DFT results

amorphous multicomponent oxide with In, Ga and Zn cations in a mole ratio of 1:3:2, Zn atom (bonded to 5 O; to 6 O without the defect; 2.10 Å from the defect) at an O vacancy holding two H (charge +2; as one H on metal and a hydroxyl; the missing O was bonded to 1 Ga and 3 Zn; nearest metals Ga at 1.7 Å, Zn at 2.1 Å, Zn at 2.2 Å, Zn at 2.7 Å and Ga at 3.0 Å) by r²SCAN (remark: not checked against measurements; a learned potential made the glass; includes a lasting rearrangement of the glass; without the cell's charged background, about 0.2 eV higher per unit of positive charge; with the core hole its sign may differ) => initial-state Zn 1s core-level binding energy shift relative to the Zn average in the defect-free film 0.05 eV, defect-induced initial-state shift in the Zn 1s binding energy of the same atom 0.52 eV
Ta (Im-3m), randomly placed Al atoms on Ta sites, 3.0 per 100 lattice sites, atoms at rest, averaged over directions by r²SCAN + Kubo-Greenwood on PBEsol geometries (remark: not checked against measurements) => ρ_0 15.8 μΩ cm, specific residual resistivity of the defects ρ_0/c 5.3 μΩ cm per % of sites
bare β-Si3N4(10-10), etch step HBr(g) → Br (on 1 Si) + H (on 1 N) (HBr splitting its H-Br bond, starting over Si and N), 1.32 nm² cell by HSE06-D3(BJ)//r²SCAN+rVV10 => calculated E_gap (thin slab, incl. surface states, before reaction) 2.73 eV, vacuum-aligned HOMO level of the starting slab -5.69 eV, LUMO level of the slab before the etch step (E_vac = 0) -2.96 eV, calculated E_g of the thin slab at the TS, surface states included 2.76 eV
Mo((CH3)3CN)2(N(CH3)2)2 adsorbed on Mo/N-terminated β-Mo2N(001) by rev-vdW-DF2 => shortest Mo-Mo bond length at the adsorbate/surface interface 2.77 Å, shortest N–Mo bond length between adsorbate and surface 2.03 Å, longest intra-adsorbate C-C bond length 1.55 Å, longest intra-adsorbate Mo-N bond length 2.23 Å, longest intra-adsorbate C-N bond length 1.49 Å
Mo((CH3)3CN)(N(CH3)2) adsorbed on Si-terminated hexagonal MoSi2(10-11) by RPBE//rev-vdW-DF2 (remark: the same calculation in rev-vdW-DF2 missed its lab check) => ΔE_f [Mo(s), CH4(g), NH3(g), H2(g) reference] 6.62 eV
B-doped wurtzite GaN with B on 8.33% of cation sites, (0001) film, equibiaxial strain -1%, one SQS realization, cell contents Ga44B4N48 by GGA-PBEsol (remark: not checked against measurements) => static relative permittivity ε_r normal to c at constant strain 9.93, static dielectric constant parallel to c at constant strain, ε_∥^S 11.36
amorphous In-Zn mixed oxide with a molar In-to-Zn ratio of 2:1, O atom (bonded to 1 In and 2 Zn; 3.97 Å from the defect) at an O vacancy holding one H (charge +1; as H on metal; the missing O was bonded to 3 In and 1 Zn; nearest metals Zn at 2.2 Å, In at 2.2 Å, In at 2.3 Å, In at 2.3 Å and Zn at 3.4 Å) by LAK on r²SCAN geometries (remark: such values missed their lab check; a learned potential made the glass) => nuclear quadrupole coupling constant C_Q of ¹⁷O 3.75 MHz
gaseous Ir(hfac), name: (hexafluoroacetylacetonato)iridium by ωB97X-D3(BJ) => zero-point vibrational energy 1.863 eV
amorphous In-Ga mixed oxide with a molar In-to-Ga ratio of 1:1, In atom (bonded to 4 O; 3.46 Å from the defect) at an O vacancy holding one H (charge +1; as H on metal; the missing O was bonded to 3 In; nearest metals In at 2.0 Å, In at 2.1 Å, In at 2.5 Å, Ga at 3.2 Å and In at 3.5 Å) by r²SCAN (remark: not checked against measurements; a learned potential made the glass; without the cell's charged background, about 0.2 eV higher per unit of positive charge; with the core hole its sign may differ) => initial-state In 1s core-level binding energy shift relative to the In average in the defect-free film -0.31 eV, defect-induced initial-state shift in the In 1s binding energy of the same atom 0.18 eV
decomposition of adsorbed SiHN(C(CH3)(NCH(CH3)2))(CH(CH3)2) to adsorbed N,N'-diisopropylacetamidinate and adsorbed SiH on the silicon-terminated (111) surface of NiSi2, iPr-amd: N,N'-diisopropylacetamidinate by r²SCAN+rVV10//rev-vdW-DF2 (remark: the same calculation in rev-vdW-DF2 missed its lab check; the saddle has no imaginary mode on a rigid slab; the saddle is mainly another motion than the bond's breaking) => forward barrier E_a,fwd, referenced to the adsorbed reactant 0.85 eV
Mo (#229) by RPBE => cohesive energy 5.65 eV/atom [observed: cohesive energy 6.88 eV per atom (sublimation enthalpy)]
gas-phase dissociative ionization e⁻ + CF3CH=CF2 → CF2=CH⁺ + CF3 + 2 e⁻, parent molecule: 1,1,3,3,3-pentafluoropropene by CCSD(T)//ωB97X-D3(BJ) (remark: a ground state's spin is unsure) => reaction threshold energy from thermochemistry at 0 K 15.09 eV
cleavage of the Si–Si bond in the Si cluster model SiH(SiH3)2-SiH3 by aqueous NH2O⁻, 3 extra explicit H2O, [etchant] = 1 M, associative pathway by ωB97M-V/SMD//B3LYP-D4 (remark: this method missed its lab check; no saddle was found, so a constrained structure stands in for it) => free energy of the second transition state (Si–Si bond breaking) with respect to the isolated reactants at 25 °C 52.5 kJ/mol
isolated Mn⁰–Rb⁰ atom pair, lowest electronic state found, unrestricted calculation by scalar-relativistic r²SCAN => ⟨S**2⟩ at r = 0.25 Å 0.00, ⟨S**2⟩ at r = 0.3 Å 0.00, ⟨S**2⟩ at r = 0.35 Å 6.00, ⟨S**2⟩ at r = 0.4 Å 6.00, ⟨S**2⟩ at r = 0.45 Å 6.00, ⟨S**2⟩ at r = 0.5 Å 0.00
wurtzite ZnO(10-10) with 11.9 H/nm² adsorbed on the bare surface, removal of one surface atom as H2O(g), simulation cell with a 1.34 nm² cross-section parallel to the surface by rev-vdW-DF2//r²SCAN+rVV10 (remark: not checked against measurements; an upper bound) => lowest removal energy found among the sites, with any ligands supplied by the surface 1.40 eV
solid C3H9NOSi (SMILES CC(C)=NO[SiH3]), molecular solid crystallizing in P21/c, primitive cell containing 4 formula units by rev-vdW-DF2 => calculated density 1.183 g cm⁻³, lattice parameter along the unique axis 7.368 Å, lowest optical phonon frequency at Γ 39 cm-1
gaseous W(OSiF(OSiH3)2)F5 by ωB97X-D3(BJ) => electric dipole magnitude 2.22 D
Al3Y (#194), Al–vacancy pair on the Y sublattice by r²SCAN (remark: not checked against measurements) => migration volume ΔV_m along [001] 10.4 Å3, Vineyard attempt frequency along c 580 THz, absolute value of the imaginary vibrational frequency at the transition state for the jump along the c axis 2.0 THz
low-density a-InGaZnO4 (ρ = 5.53 g/cm³), O atom (bonded to 1 In and 2 Ga; 3.75 Å from the defect) at interstitial H (charge -1; as H on metal; nearest metals In at 1.9 Å, In at 2.0 Å, In at 3.6 Å, In at 3.7 Å and In at 3.7 Å) by HSE06 on r²SCAN geometries (remark: such values missed their lab check; a learned potential made the glass; usually not the lowest form at this charge) => nuclear quadrupole coupling constant C_Q of ¹⁷O 5.60 MHz
regular Si-O bond near the interface of SiO2 on the polar faces of 4H-SiC, 0.1 Å into the amorphous SiO2 from interface 1, the Si face, (0001), of 4H-SiC against SiO2, total charge 0, reaction: Si-O + H2O → Si-OH + H-O by RPBE (remark: one path at one site in one model; the bonds that change differ from those named; not checked against measurements) => energy of the final state relative to the initial state 4.79 eV
B2 YRh (Pm-3m) by r²SCAN + Boltzmann transport with electron-phonon scattering (remark: this method missed its lab check on Hall coefficients for a constant mean free path; may not be converged) => initial slope dρ_H/dB of the ordinary Hall resistivity at 295 K (negative if electron-like) 0.926 ×10⁻¹⁰ m³/C, Hall mobility limited by electron-phonon scattering at T = 295 K 17 cm²/(V s)
InP(110) surface carrying 16.3 adsorbed hydrogen atoms per nm², with no adsorbates beforehand, simulation cell with a 1.47 nm² cross-section parallel to the surface by rev-vdW-DF2//r²SCAN+rVV10 (remark: a rebuilt layer, which a real surface needn't reach; r2SCAN+rVV10 missed its lab check on level shifts) => E_vac(modified) − E_vac(unmodified), each relative to the potential deep in the slab -1.08 eV
the reaction Al(N(CH3)2)(acac)* → Al(acac)* + N(CH3)2* on Al/Ir-terminated IrAl(110), acac: acetylacetonate by rev-vdW-DF2 (remark: this method puts whole depositions too far uphill) => energy change of the surface reaction, each species adsorbed on its own 0.51 eV
V_O near the a-HfO2/a-In2O3 interface, a-In2O3 side of interface 1, d = 6.5 Å by TASK (remark: one site in one model; shallow levels aren't counted; a lower structure may be missing) => stable charge state at the VBM of amorphous In2O3 2 e, defect charge state with the Fermi level at the conduction band edge of amorphous In2O3 0.00 e
GaN, complex formed by a F substitutional on N and an interstitial F atom (F_N–F_i), net charge +1 e by r²SCAN (remark: such values missed their lab check) => N 1s XPS binding energy shift from the pristine host (initial-state approximation, one atom 3.0 Å away from the defect center) 0.54 eV, initial-state N 1s core-level binding energy shift relative to the pristine crystal, averaged over 2 atoms at 3.1 Å from the defect center (lower value of 2 inequivalent site types at that distance) 0.33 eV, N 1s BE shift vs. defect-free bulk in the initial-state approximation (single atom 3.1 Å from the defect centre, higher-valued of 2 environments at this distance) 0.68 eV, N 1s XPS binding energy shift from the pristine host (initial-state approximation, one atom 3.2 Å away from the defect center) 0.64 eV, initial-state N 1s core-level binding-energy shift relative to the perfect crystal, averaged over 3 atoms 3.3 Å from the defect center (3rd highest value among 3 site types at that distance) 0.27 eV, initial-state N 1s core-level binding energy shift relative to the pristine crystal for an atom 3.3 Å from the defect center (2nd highest value among 3 inequivalent site types at that distance) 0.58 eV
isolated Kr⁰–I⁰ atom pair, lowest state found, positive when the dipole vector (− to +) points toward I by scalar-relativistic r²SCAN => permanent dipole moment (PDM) at R = 0.7 Å -2.14 D, permanent dipole moment (PDM) at R = 0.8 Å -1.74 D, permanent dipole moment (PDM) at R = 0.9 Å -1.64 D, permanent dipole moment (PDM) at R = 1 Å -1.79 D, permanent dipole moment (PDM) at R = 1.1 Å -1.98 D, permanent dipole moment (PDM) at R = 1.2 Å -2.07 D
SiC adsorbate on Mo3Si(110), Si-terminated by RPBE//rev-vdW-DF2 (remark: the same calculation in rev-vdW-DF2 missed its lab check) => formation energy relative to CH4(g), SiH4(g) and H2(g) 2.01 eV
(100)-oriented β-ZrF4 surface, reaction Zr* + 4 F* + Zn(C2H5)2(g) → Zr vacancy + ZrF3(C2H5)(g) + ZnF(C2H5)(g) at a top Zr atom (originally bonded to 6 F), simulation cell with a 1.54 nm² cross-section parallel to the surface by rev-vdW-DF2//r²SCAN+rVV10 (remark: r2SCAN+rVV10 missed its lab check on which materials etch) => overall reaction energy per removed atom 3.68 eV
loss of one F atom from adsorbed AlH3F to the W(110) surface, leaving AlH3* and F* by RPBE//rev-vdW-DF2 (remark: this method puts whole depositions too far uphill) => energy change of the surface reaction, each species adsorbed on its own 1.09 eV
Al-substituted Hf site in an a-HfO2 layer stack contacted by Ti3AlC(001) electrodes, in amorphous HfO2, 9.1 Å from the outermost electrode layer at interface 2, site with 7 O nearest neighbours, areal density 7.2×10¹³ cm⁻² by r²SCAN (remark: one site in one model; not checked against measurements) => E_f at the electrode Fermi level, relative to fcc Al and hcp Hf 0.77 eV
the aqueous cleavage of the Si-N bond of Si(NH2)2(OH)-NHSiH3 (a cluster model of silicon nitride) by HCl, 3 further explicit waters, etchant at 1 mol/L, its parts already together, associative path by r²SCAN-D4/SMD//B3LYP-D4 (remark: this method missed its lab check) => ΔG(INT3, adduct) vs. separated reactants at 25 °C 8.3 kJ/mol, Gibbs energy of the fourth transition state relative to the separated reactants (Si-N breaks and Si-Cl breaks, 25 °C) 18.6 kJ/mol, free energy of the product complex with respect to the isolated reactants at 25 °C -41.3 kJ/mol
free-standing HfO2 slab (parent phase: antipolar orthorhombic Pbca, orientation: (100), cation layers: 3), hkl relative to a 10.0 Å × 5.2 Å × 5.0 Å cell, unpassivated by HSE06 on r²SCAN+rVV10 geometries (remark: not checked against measurements) => energy of the uncleaved crystal above the bulk monoclinic phase (space group P21/c) 57.8 meV per cation